Calculated properties

NdMn12 in I-4m2 / DFT-r2SCAN / permittivity at 633 nm (ε1) 2.5 / permittivity at 633 nm (ε2) 18